DFT results

When three-coordinated nitrogen with a neighboring niobium atom in a 5 nm HfO2 dielectric with a 4.4 nm SiO2 underlayer is calculated with VASP (PBEsol, Makov-Payne), the MW is 1.96 V, the log10 retention time (s) is 8.95 and the log10 of the erase time in seconds is -5.32.